Crystal	Space group	Case	Theory	Remark	Result
HfO₂ (hafnium oxide)	Pbcn	-	PBEsol	doubtful	hole mass (harmonic mean over directions) 2.910 m_e
CaBiSe2Br	C2/m	+0.75% biaxial strain in the (001) plane	PBEsol	-	hole mass (harmonic mean over directions) 1.836 m_e; energy relative to the unstrained cell 0.591 meV/atom; mean in-plane stress, positive in tension 0.471 GPa